[SevenNet-l3i5+D3(BJ) (machine-learned potential)] orthorhombic Ba2SnTiO6 (Pmm2): formation energy = -2.8 eV/atom
[LAK] rhombohedral PbSb2P2I2 (R3m) (remark: doubtful: it includes the strain energy of another functional's geometry): formation energy = 0.1 eV/atom
[GGA-PBE] Ti2Fe12P7 (P-6): formation energy = -0.7 eV/atom
[GGA-PBEsol] Pb2TiSnO6 (R3m): formation energy = -2.0 eV/atom
[GGA-PBE] Mo2SSe3 (P-3m1), P-3m1 order with 5% unlike pairs (remark: doubtful: it includes the strain energy of another functional's geometry): formation energy = -0.7 eV/atom
[GGA-PBE] cubic AgCuPtSn (F-43m): formation energy = -0.1 eV/atom
[PBE+D3(BJ)] tetragonal Ca4AsI5 (I4/mmm): formation energy = -1.7 eV/atom
[SevenNet-l3i5 (machine-learned potential)] SbGaN2 (P3m1) (remark: doubtful: it relaxed to a cell whose proportions differ from the given one's by over 8%): formation energy = 0.1 eV/atom
[PET-OMAD-S (machine-learned potential)] orthorhombic TiTa2NbRu4 (Cmmm): formation energy = -0.4 eV/atom
[GGA-PBE] WCrGa8 (C2/m): formation energy = 0.1 eV/atom
[LDA] Zr2S3Se (P3m1) (remark: doubtful: it includes the strain energy of another functional's geometry): formation energy = -1.6 eV/atom
[GGA-PBEsol] orthorhombic Cu2SeSO8 (Amm2): formation energy = -0.8 eV/atom
[GGA-PBE] orthorhombic Nb3Mo3Al2 (Pmm2): formation energy = -0.2 eV/atom
[r²SCAN] NaPSeTe (R3m) (remark: doubtful: it includes the strain energy of another functional's geometry): formation energy = -0.3 eV/atom
[GGA-PBE] AgGa4 (Ccce): formation energy = 0.0 eV/atom
[PET-OMat-S (machine-learned potential)] Al2GaNSb2 (P3m1): formation energy = 0.1 eV/atom